Calculated properties

Calculations on the Y-Zn-In compound Y8Zn2In (C2/m) with optPBE-vdW yield a mean density of states in a window of roughly ±0.4 eV centred on E_F of 0.969 states/eV per atom.